First-principles data

At the r²SCAN level, CoN4Sc2V [P21/c] shows an atomic volume of 9.8 Å³/atom. According to r²SCAN+rVV10, Nb5CdGa3 [P63/mcm] has a total magnetic moment per atom of 0.00 μ_B/atom.